- Nb at the coincidence interface of Rh(111) with Al-terminated α-Al2O3(0001), most stable site, one solute atom per 0.75 nm², matched at 3:1 surface cells, rotated by 30°, Al2O3 strained by -2.2% and -2.2%: r²SCAN (remark: an idealized interface, with no sites tried inside the Al2O3; a lower structure may exist; the host has moments that may be an artifact) shortest Nb–Rh interatomic distance involving the solute 2.64 Å, V_Voronoi of the Nb solute 13.6 Å³